| Formula | Space group | Case | Functional | Result |
|---|---|---|---|---|
| β-gallium sesquioxide | C2/m | nearest-neighbor N_O–Zn_Ga pair | r2SCAN meta-GGA | binding energy Eb (energy released on pairing) for (N_O–Zn_Ga)^{•••} formed from N_O^{••••} + Zn_Ga′ 1.87 eV; binding energy Eb (energy released on pairing) for (N_O–Zn_Ga)^{••} formed from N_O^{••} + Zn_Ga^{×} 1.26 eV; binding energy Eb (energy released on pairing) for (N_O–Zn_Ga)^{×} formed from N_O^{•} + Zn_Ga′ 0.53 eV; binding energy Eb (energy released on pairing) for (N_O–Zn_Ga)′ formed from N_O^{×} + Zn_Ga′ -0.06 eV; binding energy Eb (energy released on pairing) for (N_O–Zn_Ga)′′ formed from N_O′ + Zn_Ga′ -0.72 eV |
| Ag3InBr8 | C2/m | - | r2SCAN+rVV10 | energy cost of exfoliation per unit area (ΔE_exf) 14.4 meV/Å^2; layer exfoliation energy (ΔE_exf) 65 meV per atom; density of states D(EF) of the free-standing layer 0.54 per eV per atom; work function W of the 2D sheet 6.54 eV |